Calculated properties

amorphous InGaZnO4, O atom (bonded to 2 Ga and 1 Zn; 2.18 Å from the defect) at interstitial H (charge +1; as a hydroxyl; nearest metals Ga at 2.5 Å, In at 2.6 Å, In at 2.8 Å, Zn at 2.8 Å and Ga at 2.8 Å) | HSE06 on r2SCAN geometries (remark: such values missed their lab check; a learned potential made the glass) | ¹⁷O QCC (C_Q) -3.21 MHz